Ga12SnY4 [No. 229] | r2SCAN | absorptive part of the interband relative permittivity at 0.5 eV 101 | absorptive part of the interband relative permittivity at 0.75 eV 69 | absorptive part of the interband relative permittivity at 1 eV 55 | absorptive part of the interband relative permittivity at 1.25 eV 58 | absorptive part of the interband relative permittivity at 1.5 eV 50 | absorptive part of the interband relative permittivity at 2 eV 30
CrV2W [No. 216] | r2SCAN | absorptive part of the interband relative permittivity at 3 eV 23 | absorptive part of the interband relative permittivity at 5 eV 17
Ag2SbSeS2 [Cmc21] | r2SCAN+rVV10 | absorptive part of the interband relative permittivity at 0.5 eV 6.6 | absorptive part of the interband relative permittivity at 0.75 eV 4.9 | absorptive part of the interband relative permittivity at 1 eV 4.1 | absorptive part of the interband relative permittivity at 1.25 eV 5.0 | absorptive part of the interband relative permittivity at 1.5 eV 2.7 | absorptive part of the interband relative permittivity at 2 eV 2.6
CaGePd [No. 189] | r2SCAN | absorptive part of the interband relative permittivity at 0.5 eV 27 | absorptive part of the interband relative permittivity at 0.75 eV 45 | absorptive part of the interband relative permittivity at 1 eV 37 | absorptive part of the interband relative permittivity at 1.25 eV 23 | absorptive part of the interband relative permittivity at 1.5 eV 20 | absorptive part of the interband relative permittivity at 2 eV 19
Au2BiP2 [No. 63] | r2SCAN | absorptive part of the interband relative permittivity at 0.5 eV 45 | absorptive part of the interband relative permittivity at 0.75 eV 50 | absorptive part of the interband relative permittivity at 1 eV 27 | absorptive part of the interband relative permittivity at 1.25 eV 21 | absorptive part of the interband relative permittivity at 1.5 eV 20 | absorptive part of the interband relative permittivity at 2 eV 16
Sr2Pt4Si2As [I-4m2] | r2SCAN | absorptive part of the interband relative permittivity at 3 eV 8.0 | absorptive part of the interband relative permittivity at 5 eV 6.4
Ti2PTe [R3m] | r2SCAN | absorptive part of the interband relative permittivity at 0.5 eV 41 | absorptive part of the interband relative permittivity at 0.75 eV 35 | absorptive part of the interband relative permittivity at 1 eV 30 | absorptive part of the interband relative permittivity at 1.25 eV 21 | absorptive part of the interband relative permittivity at 1.5 eV 16 | absorptive part of the interband relative permittivity at 2 eV 11
Ca2Pt2AlSn3 [Cm] | r2SCAN | absorptive part of the interband relative permittivity at 0.5 eV 29 | absorptive part of the interband relative permittivity at 0.75 eV 29 | absorptive part of the interband relative permittivity at 1 eV 25 | absorptive part of the interband relative permittivity at 1.25 eV 23 | absorptive part of the interband relative permittivity at 1.5 eV 20 | absorptive part of the interband relative permittivity at 2 eV 20
CaSiZn [No. 62] | r2SCAN | absorptive part of the interband relative permittivity at 3 eV 20 | absorptive part of the interband relative permittivity at 5 eV 5.8
AlFe6Si [No. 123] | r2SCAN | absorptive part of the interband relative permittivity at 3 eV 14 | absorptive part of the interband relative permittivity at 5 eV 7.1
HfIrPtSc [No. 216] | r2SCAN | absorptive part of the interband relative permittivity at 0.5 eV 93 | absorptive part of the interband relative permittivity at 0.75 eV 23 | absorptive part of the interband relative permittivity at 1 eV 12 | absorptive part of the interband relative permittivity at 1.25 eV 11 | absorptive part of the interband relative permittivity at 1.5 eV 10 | absorptive part of the interband relative permittivity at 2 eV 5.2
RhRu2U [No. 123] | r2SCAN | absorptive part of the interband relative permittivity at 3 eV 33 | absorptive part of the interband relative permittivity at 5 eV 14
LaMg4Pt2 [No. 136] | r2SCAN | absorptive part of the interband relative permittivity at 0.5 eV 61 | absorptive part of the interband relative permittivity at 0.75 eV 43 | absorptive part of the interband relative permittivity at 1 eV 39 | absorptive part of the interband relative permittivity at 1.25 eV 33 | absorptive part of the interband relative permittivity at 1.5 eV 25 | absorptive part of the interband relative permittivity at 2 eV 18
D022 Al3Nb | r2SCAN | absorptive part of the interband relative permittivity at 3 eV 33 | absorptive part of the interband relative permittivity at 5 eV 16
Ag2Br8Ta [No. 10] | r2SCAN+rVV10 | absorptive part of the interband relative permittivity at 0.5 eV 4.2 | absorptive part of the interband relative permittivity at 0.75 eV 2.2 | absorptive part of the interband relative permittivity at 1 eV 2.2 | absorptive part of the interband relative permittivity at 1.25 eV 1.2 | absorptive part of the interband relative permittivity at 1.5 eV 1.2 | absorptive part of the interband relative permittivity at 2 eV 4.4
Dy4Ge6Rh7 [No. 229] | r2SCAN | absorptive part of the interband relative permittivity at 0.5 eV 63 | absorptive part of the interband relative permittivity at 0.75 eV 25 | absorptive part of the interband relative permittivity at 1 eV 15 | absorptive part of the interband relative permittivity at 1.25 eV 15 | absorptive part of the interband relative permittivity at 1.5 eV 22 | absorptive part of the interband relative permittivity at 2 eV 29
MgGaAl [F-43m] | r2SCAN | absorptive part of the interband relative permittivity at 3 eV 32 | absorptive part of the interband relative permittivity at 5 eV 3.7
AlHf6Zn [No. 123] | r2SCAN | absorptive part of the interband relative permittivity at 3 eV 14 | absorptive part of the interband relative permittivity at 5 eV 8.1
CaY2Zn2 [No. 127] | r2SCAN | absorptive part of the interband relative permittivity at 3 eV 4.2 | absorptive part of the interband relative permittivity at 5 eV 5.8
CuNbPt [No. 187] | r2SCAN | absorptive part of the interband relative permittivity at 0.5 eV 43 | absorptive part of the interband relative permittivity at 0.75 eV 21 | absorptive part of the interband relative permittivity at 1 eV 19 | absorptive part of the interband relative permittivity at 1.25 eV 21 | absorptive part of the interband relative permittivity at 1.5 eV 23 | absorptive part of the interband relative permittivity at 2 eV 18
BaPd3Sb2 [C2/m] | r2SCAN | absorptive part of the interband relative permittivity at 0.5 eV 58 | absorptive part of the interband relative permittivity at 0.75 eV 36 | absorptive part of the interband relative permittivity at 1 eV 30 | absorptive part of the interband relative permittivity at 1.25 eV 19 | absorptive part of the interband relative permittivity at 1.5 eV 13 | absorptive part of the interband relative permittivity at 2 eV 8.6
CuMg4Pd2 [No. 166] | r2SCAN | absorptive part of the interband relative permittivity at 0.5 eV 79 | absorptive part of the interband relative permittivity at 0.75 eV 66 | absorptive part of the interband relative permittivity at 1 eV 42 | absorptive part of the interband relative permittivity at 1.25 eV 26 | absorptive part of the interband relative permittivity at 1.5 eV 15 | absorptive part of the interband relative permittivity at 2 eV 6.9
Au3Ir2La6Pt [No. 12] | r2SCAN | absorptive part of the interband relative permittivity at 0.5 eV 46 | absorptive part of the interband relative permittivity at 0.75 eV 19 | absorptive part of the interband relative permittivity at 1 eV 22 | absorptive part of the interband relative permittivity at 1.25 eV 28 | absorptive part of the interband relative permittivity at 1.5 eV 33 | absorptive part of the interband relative permittivity at 2 eV 13
GeLa2Rh2Si [No. 99] | r2SCAN | absorptive part of the interband relative permittivity at 0.5 eV 32 | absorptive part of the interband relative permittivity at 0.75 eV 43 | absorptive part of the interband relative permittivity at 1 eV 31 | absorptive part of the interband relative permittivity at 1.25 eV 26 | absorptive part of the interband relative permittivity at 1.5 eV 24 | absorptive part of the interband relative permittivity at 2 eV 14